Calculated properties

## In₀.₅Ga₀.₅As(110) (clean surface), O atom (bonded to C, and to Ga of the surface; accepting an H bond from O) of intact adsorbed hexafluoroacetylacetone (enol), coverage = 0.69/nm2
r2SCAN ΔSCF on r2SCAN+rVV10 geometries results
remark: its lab check passed, but had no case like this; the alloy is an ordered stand-in
binding energy E_b of the oxygen 1s level with respect to the vacuum level of the surface without adsorbates (calibrated to one measured line): 536.28 eV